First-principles data

Boltzmann equation in r2SCAN predicts that BaLa2ZnS5 (I4/mcm) has a relative coherence contribution to the lattice thermal conductivity at 300 K (r2SCAN) of 18.36 %, an anisotropy factor κ_lat(max)/κ_lat(min) at T = 300 K from the BTE with the r2SCAN meta-GGA of 1.02, a lowest directional κ_L at 300 K (r2SCAN, phonon BTE) of 1.38 W/m-K, a mean fractional phonon linewidth ⟨Γ/ω⟩ at T = 300 K from r²SCAN of 3.4 % and a κ_l,avg (300 K, phonon BTE, r2SCAN) of 1.38 W/m-K.
Boltzmann equation in r2SCAN gives Ag2InBS4 (I-4) a relative coherence contribution to the lattice thermal conductivity at 300 K (r2SCAN) of 20.8 %, an anisotropy factor κ_lat(max)/κ_lat(min) at T = 300 K from the BTE with the r2SCAN meta-GGA of 1.47, a lowest directional κ_L at 300 K (r2SCAN, phonon BTE) of 0.48 W/m-K, a mean fractional phonon linewidth ⟨Γ/ω⟩ at T = 300 K from r²SCAN of 4.2 % and a κ_l,avg (300 K, phonon BTE, r2SCAN) of 0.63 W/m-K.
Boltzmann equation in r2SCAN gives Ca2SiO4 (Imma) a relative coherence contribution to the lattice thermal conductivity at 300 K (r2SCAN) of 10.77 %, an anisotropy factor κ_lat(max)/κ_lat(min) at T = 300 K from the BTE with the r2SCAN meta-GGA of 1.51, a lowest directional κ_L at 300 K (r2SCAN, phonon BTE) of 5.19 W/m-K, a mean fractional phonon linewidth ⟨Γ/ω⟩ at T = 300 K from r²SCAN of 1.7 % and a κ_l,avg (300 K, phonon BTE, r2SCAN) of 6.26 W/m-K.
Boltzmann equation in r2SCAN predicts that Ag2MgSiTe4 (I-42m) has a relative coherence contribution to the lattice thermal conductivity at 300 K (r2SCAN) of 7.86 %, an anisotropy factor κ_lat(max)/κ_lat(min) at T = 300 K from the BTE with the r2SCAN meta-GGA of 1.44, a lowest directional κ_L at 300 K (r2SCAN, phonon BTE) of 0.89 W/m-K, a mean fractional phonon linewidth ⟨Γ/ω⟩ at T = 300 K from r²SCAN of 3.9 % and a κ_l,avg (300 K, phonon BTE, r2SCAN) of 1.15 W/m-K.
Boltzmann equation in r2SCAN predicts that AgZn2AlSe4 (I-42m) has a relative coherence contribution to the lattice thermal conductivity at 300 K (r2SCAN) of 3.36 %, an anisotropy factor κ_lat(max)/κ_lat(min) at T = 300 K from the BTE with the r2SCAN meta-GGA of 1.16, a lowest directional κ_L at 300 K (r2SCAN, phonon BTE) of 2.83 W/m-K, a mean fractional phonon linewidth ⟨Γ/ω⟩ at T = 300 K from r²SCAN of 2.0 % and a κ_l,avg (300 K, phonon BTE, r2SCAN) of 3.13 W/m-K.
Boltzmann equation in r2SCAN predicts that Ag2InGaS4 (I-4) has a relative coherence contribution to the lattice thermal conductivity at 300 K (r2SCAN) of 12.97 %, an anisotropy factor κ_lat(max)/κ_lat(min) at T = 300 K from the BTE with the r2SCAN meta-GGA of 1.15, a lowest directional κ_L at 300 K (r2SCAN, phonon BTE) of 0.73 W/m-K, a mean fractional phonon linewidth ⟨Γ/ω⟩ at T = 300 K from r²SCAN of 3.6 % and a κ_l,avg (300 K, phonon BTE, r2SCAN) of 0.81 W/m-K.
Boltzmann equation in r2SCAN predicts that Ruddlesden–Popper Ba3Sn2O7 has a relative coherence contribution to the lattice thermal conductivity at 300 K (r2SCAN) of 5.46 %, an anisotropy factor κ_lat(max)/κ_lat(min) at T = 300 K from the BTE with the r2SCAN meta-GGA of 1.87, a lowest directional κ_L at 300 K (r2SCAN, phonon BTE) of 3.35 W/m-K, a mean fractional phonon linewidth ⟨Γ/ω⟩ at T = 300 K from r²SCAN of 2.4 % and a κ_l,avg (300 K, phonon BTE, r2SCAN) of 5.29 W/m-K.
Boltzmann equation in r2SCAN predicts that Ag2CdGeTe2Se2 (C2) has a relative coherence contribution to the lattice thermal conductivity at 300 K (r2SCAN) of 16.83 %, an anisotropy factor κ_lat(max)/κ_lat(min) at T = 300 K from the BTE with the r2SCAN meta-GGA of 1.22, a lowest directional κ_L at 300 K (r2SCAN, phonon BTE) of 0.56 W/m-K, a mean fractional phonon linewidth ⟨Γ/ω⟩ at T = 300 K from r²SCAN of 7.4 % and a κ_l,avg (300 K, phonon BTE, r2SCAN) of 0.64 W/m-K.
Boltzmann equation in r2SCAN gives half-Heusler NdPdBi a relative coherence contribution to the lattice thermal conductivity at 300 K (r2SCAN) of 0.75 %, an anisotropy factor κ_lat(max)/κ_lat(min) at T = 300 K from the BTE with the r2SCAN meta-GGA of 1.00, a lowest directional κ_L at 300 K (r2SCAN, phonon BTE) of 4.74 W/m-K, a mean fractional phonon linewidth ⟨Γ/ω⟩ at T = 300 K from r²SCAN of 0.9 % and a κ_l,avg (300 K, phonon BTE, r2SCAN) of 4.74 W/m-K.
Boltzmann equation in r2SCAN predicts that BaCaSn (Pnma) has a relative coherence contribution to the lattice thermal conductivity at 300 K (r2SCAN) of 4.58 %, an anisotropy factor κ_lat(max)/κ_lat(min) at T = 300 K from the BTE with the r2SCAN meta-GGA of 1.19, a lowest directional κ_L at 300 K (r2SCAN, phonon BTE) of 1.50 W/m-K, a mean fractional phonon linewidth ⟨Γ/ω⟩ at T = 300 K from r²SCAN of 1.4 % and a κ_l,avg (300 K, phonon BTE, r2SCAN) of 1.60 W/m-K.
Boltzmann equation in r2SCAN gives Cd3InAlO6 (R3m) a relative coherence contribution to the lattice thermal conductivity at 300 K (r2SCAN) of 3.49 %, an anisotropy factor κ_lat(max)/κ_lat(min) at T = 300 K from the BTE with the r2SCAN meta-GGA of 3.49, a lowest directional κ_L at 300 K (r2SCAN, phonon BTE) of 2.43 W/m-K, a mean fractional phonon linewidth ⟨Γ/ω⟩ at T = 300 K from r²SCAN of 2.2 % and a κ_l,avg (300 K, phonon BTE, r2SCAN) of 6.46 W/m-K.
Boltzmann equation in r2SCAN predicts that AgZnGaTe3 (Cm) has a relative coherence contribution to the lattice thermal conductivity at 300 K (r2SCAN) of 2.10 %, an anisotropy factor κ_lat(max)/κ_lat(min) at T = 300 K from the BTE with the r2SCAN meta-GGA of 1.30, a lowest directional κ_L at 300 K (r2SCAN, phonon BTE) of 2.68 W/m-K, a mean fractional phonon linewidth ⟨Γ/ω⟩ at T = 300 K from r²SCAN of 2.1 % and a κ_l,avg (300 K, phonon BTE, r2SCAN) of 3.04 W/m-K.
Boltzmann equation in r2SCAN gives Ba6HfO8 (Fm-3m) a relative coherence contribution to the lattice thermal conductivity at 300 K (r2SCAN) of 20.7 %, an anisotropy factor κ_lat(max)/κ_lat(min) at T = 300 K from the BTE with the r2SCAN meta-GGA of 1.00, a lowest directional κ_L at 300 K (r2SCAN, phonon BTE) of 1.85 W/m-K, a mean fractional phonon linewidth ⟨Γ/ω⟩ at T = 300 K from r²SCAN of 5.6 % and a κ_l,avg (300 K, phonon BTE, r2SCAN) of 1.85 W/m-K.
Boltzmann equation in r2SCAN gives Cu2ZnSiTe2S2 (C2) a relative coherence contribution to the lattice thermal conductivity at 300 K (r2SCAN) of 1.34 %, an anisotropy factor κ_lat(max)/κ_lat(min) at T = 300 K from the BTE with the r2SCAN meta-GGA of 1.06, a lowest directional κ_L at 300 K (r2SCAN, phonon BTE) of 5.74 W/m-K, a mean fractional phonon linewidth ⟨Γ/ω⟩ at T = 300 K from r²SCAN of 2.4 % and a κ_l,avg (300 K, phonon BTE, r2SCAN) of 5.89 W/m-K.
Boltzmann equation in r2SCAN predicts that Zn3GaAlO6 (R3m) has a relative coherence contribution to the lattice thermal conductivity at 300 K (r2SCAN) of 2.42 %, an anisotropy factor κ_lat(max)/κ_lat(min) at T = 300 K from the BTE with the r2SCAN meta-GGA of 1.57, a lowest directional κ_L at 300 K (r2SCAN, phonon BTE) of 10.15 W/m-K, a mean fractional phonon linewidth ⟨Γ/ω⟩ at T = 300 K from r²SCAN of 1.9 % and a κ_l,avg (300 K, phonon BTE, r2SCAN) of 13.99 W/m-K.
Boltzmann equation in r2SCAN gives SrCaCoN2 (C2/m) a relative coherence contribution to the lattice thermal conductivity at 300 K (r2SCAN) of 5.40 % and a mean fractional phonon linewidth ⟨Γ/ω⟩ at T = 300 K from r²SCAN of 2.5 %.